Calculated properties

Ag6AsPS8 [Pm, no. 6] / DD-PBE0 / calculated direct band gap: 1.778 eV
InAlPAs [P3m1, no. 156], uniaxial strain ε = -4.5% along [1-100] / PBEsol on HSE06 bands + SOC (remark: doubtful) / electron mobility along the stress direction at 300 K: 117.6 cm2/V·s